Calculated properties

DD-PBE0 on HSE06 geometries gives a tin–vacancy defect pair (Sn_Ga–Vac_N) in alpha-gallium nitride (charge +1, spin 1/2, about C1 symmetry, nucleus: Ga with 4 N at 1.93 to 1.95 Å, 3.13 Å from the atom with the most spin) a ⁶⁹Ga quadrupole coupling constant of -4.72 MHz and a spin density integrated over the atom's Voronoi cell of 0.007 electrons.